adsorbate-free β-Ga2O3(010), reaction Ga(acac)2* + Hacac(g) → Ga(acac)3* + H* (on O) at a top Ga atom (originally bonded to 3 O), 1.37 nm² cell by rev-vdW-DF2//r2SCAN+rVV10 (remark: not checked against measurements; a state may be metastable; crowded by its periodic images; the surface is metastable, as it has a lower form) → reaction energy of the ligand's uptake -1.72 eV